DFT results

formula; space group; functional; remark; formation energy [eV per atom]
ordered Cd0.5Zn0.5S; P3m1; PBE+D3; doubtful: it includes the strain energy of another functional's geometry; -0.8